Calculated properties

VNi$_2$ (Cmcm, No. 63), in the NbNi$_2$ lattice by DFT (r2SCAN) => electronic density of states near the Fermi level (within about 0.4 eV) 0.833 states/eV per atom, max. Γ phonon freq. (computed cell) 224.8 cm⁻¹
Pt$_2$CoNiCu$_2$Al$_4$ (Cm, No. 8) by DFT (PBEsol) => electronic density of states near the Fermi level (within about 0.4 eV) 0.564 states/eV per atom, Hill-averaged shear modulus G$_H$ 51.54 GPa, polycrystalline Young's modulus (Hill) 139.4 GPa, max. Γ phonon freq. (computed cell) 401.8 cm⁻¹, alloy formation enthalpy from the P3m1 parent compounds PtNiCuAl$_2$ and PtCoCuAl$_2$ 0.422 meV/atom, polycrystalline Poisson's ratio ν (Hill average) 0.352
NbMo$_2$AlC$_2$ (P6$_3$/mmc, No. 194) by r²SCAN-L => electronic density of states near the Fermi level (within about 0.4 eV) 0.536 states/eV per atom
Mo$_3$Rh$_5$ (Amm2, No. 38) by rev-vdW-DF2 => electronic density of states near the Fermi level (within about 0.4 eV) 0.810 states/eV per atom
TaNb$_2$N$_3$ (P6$_3$mc, No. 186) by DFT (PBEsol) => electronic density of states near the Fermi level (within about 0.4 eV) 0.327 states/eV per atom
SrGe (P21/m) by optB88-vdW => electronic density of states near the Fermi level (within about 0.4 eV) 0.421 states/eV per atom
Mo3AsP2 (R32) by DFT (r2SCAN) => electronic density of states near the Fermi level (within about 0.4 eV) 0.413 states/eV per atom, Hill-averaged shear modulus G$_H$ 132.8 GPa, polycrystalline Young's modulus (Hill) 330.9 GPa, max. Γ phonon freq. (computed cell) 382.8 cm⁻¹, alloy formation enthalpy from the P$\bar{6}$m2 parent compounds MoP and MoAs 19.16 meV/atom, polycrystalline Poisson's ratio ν (Hill average) 0.246
TaSn (Cmmm, No. 65) by r²SCAN+D3(BJ) => electronic density of states near the Fermi level (within about 0.4 eV) 0.484 states/eV per atom
BaMgCu$_2$ (C2/m, No. 12) by r²SCAN+SOC => electronic density of states near the Fermi level (within about 0.4 eV) 0.505 states/eV per atom
TiNb3Cu2Al6 (R3m) by DFT (PBEsol) => electronic density of states near the Fermi level (within about 0.4 eV) 0.524 states/eV per atom, max. Γ phonon freq. (computed cell) 542.2 cm⁻¹, alloy formation enthalpy from the R$\bar{3}$m parent compounds Nb$_2$CuAl$_3$ and Ti$_2$CuAl$_3$ 3.214 meV/atom
PtNi$_5$ (P2/m, No. 10) by DFT (PBEsol) => electronic density of states near the Fermi level (within about 0.4 eV) 1.516 states/eV per atom, spin polarization P close to the Fermi level -54.73 %, max. Γ phonon freq. (computed cell) 296.4 cm⁻¹, largest local spin magnetic moment μ$_{spin}$ 0.685 μB
Ta$_3$NbV$_4$Al$_4$ (Pmm2, No. 25) by DFT-LDA => electronic density of states near the Fermi level (within about 0.4 eV) 0.863 states/eV per atom
La2CuPtAu2Ge4 (C222) by r²SCAN+D3(BJ)+SOC => electronic density of states near the Fermi level (within about 0.4 eV) 0.339 states/eV per atom
Zr2Sb (I4/mmm) by optB88-vdW => electronic density of states near the Fermi level (within about 0.4 eV) 0.716 states/eV per atom
TaCu$_3$Zn$_2$ (P4/mmm, No. 123) by hybrid DFT (HSE06) => electronic density of states near the Fermi level (within about 0.4 eV) 0.338 states/eV per atom
PdAuIn$_2$ (P$\bar{3}$m1, No. 164) by DFT (PBEsol) => electronic density of states near the Fermi level (within about 0.4 eV) 0.398 states/eV per atom